- CoMgSb (F-43m): HISS elastic stiffness c44 45.10 GPa, Poisson's ratio (Voigt–Reuss–Hill average) 0.296, longitudinal sound velocity vl (polycrystalline) 5.100 km s⁻¹, S-wave velocity of the polycrystalline material 2.745 km s⁻¹, Debye characteristic temperature from elastic data 351.2 K
- Ag2CaS2 (I41/amd): PET-OMAD-S (machine-learned potential) elastic stiffness c44 13.30 GPa, Poisson's ratio (Voigt–Reuss–Hill average) 0.335, longitudinal sound velocity vl (polycrystalline) 3.780 km s⁻¹, S-wave velocity of the polycrystalline material 1.883 km s⁻¹, Debye characteristic temperature from elastic data 229.4 K